First-principles data

DFT (PBEsol) gives H diffusion along the Σ11 (113)[1-10] symmetric tilt grain boundary in bcc Mo (remark: the same calculation in r2SCAN missed its lab check) a relative energy of substitutional H, referenced to the most stable H state there of 1.25 eV and an E(H_i) − E(most stable H state there) of 0.00 eV.